First-principles data

With r2SCAN meta-GGA, we obtain for Cd4Zn2SeTe5 (space group P3m1, #156) (+3% biaxial strain in the (0001) plane, other dimensions held) a strain energy per atom of 16.89 meV atom⁻¹ and an average in-plane normal stress (+ tensile, − compressive) of 2.648 GPa.
Calculations on ZnMgCd4Se5Te (space group Cm, #8) (-3% biaxial strain in the (001) plane, other dimensions held) with DFT-LDA yield a strain energy per atom of 19.54 meV atom⁻¹ and an average in-plane normal stress (+ tensile, − compressive) of -4.065 GPa.
With HISS, we obtain for In2Al5As4Bi3 (space group R3m, #160) (+0.8% uniaxial strain along [1-100]) a strain energy per atom of 0.573 meV atom⁻¹ and an applied uniaxial stress (σ > 0 for tension) of 0.806 GPa.
Calculations on Al3In2As3P2 (space group R3m, #160) (+1% biaxial strain in the (0001) plane, other dimensions held) with r2SCAN meta-GGA yield a strain energy per atom of 2.632 meV atom⁻¹ and an average in-plane normal stress (+ tensile, − compressive) of 1.719 GPa.
With r2SCAN meta-GGA, we obtain for TiO2(B) (space group C2/m) (+1% uniaxial strain along [001]) a strain energy per atom of 0.756 meV atom⁻¹ and an applied uniaxial stress (σ > 0 for tension) of 2.046 GPa.
Calculations on half-Heusler PtScSb (-3% biaxial strain in the (110) plane, other dimensions held) with r2SCAN meta-GGA yield a strain energy per atom of 38.62 meV atom⁻¹ and an average in-plane normal stress (+ tensile, − compressive) of -10.32 GPa.
With MACE-MPA-0 (machine-learned potential), we obtain for PdNb2 (space group I4/mcm, #140) (-2.4% biaxial strain in the (001) plane, other dimensions held) a strain energy per atom of 33.13 meV atom⁻¹ and an average in-plane normal stress (+ tensile, − compressive) of -13.41 GPa.
With PET-OMat-S (machine-learned potential), we obtain for ScLuB2O6 (space group R-3, #148) (+1% uniaxial strain along [0001], other dimensions held) a strain energy per atom of 0.612 meV atom⁻¹ and an applied uniaxial stress (σ > 0 for tension) of 1.815 GPa.
With r2SCAN meta-GGA, we obtain for Ag2MgGeSe4 (space group I-4, #82) (+1.6% uniaxial strain along [100]) a strain energy per atom of 0.548 meV atom⁻¹ and an applied uniaxial stress (σ > 0 for tension) of 0.434 GPa.
Calculations on low quartz (silica) (+4.5% shear strain between [1-100] and [0001]) with r2SCAN meta-GGA yield a strain energy per atom of 4.927 meV atom⁻¹ and a shearing stress of 2.830 GPa.
Calculations on Si3Ge7 (space group R3m) (+1% biaxial strain in the (0001) plane) with GFN1-xTB (tight binding) yield a strain energy per atom of 2.137 meV atom⁻¹ and an average in-plane normal stress (+ tensile, − compressive) of 1.430 GPa.
Calculations on HgMgGe2As4 (space group I-4, #82) (+2.4% uniaxial strain along [001], other dimensions held) with PET-OMAD-S (machine-learned potential) yield a strain energy per atom of 3.175 meV atom⁻¹ and an applied uniaxial stress (σ > 0 for tension) of 1.685 GPa.